Q: What does DFT-r2SCAN give for C4 Sc5 Zr1 in C2/m, #12 (remark: the magnetic order is undecided)?
A: The max. atomic moment is 0.08 μB, the magnetisation μ0M is 0.07 T and the modulus of the electron spin polarization P(EF) is 30 %.

Q: What does DFT-r2SCAN give for the (110) face of L10 TiGa?
A: The surface energy per unit area is 1.59 J/m².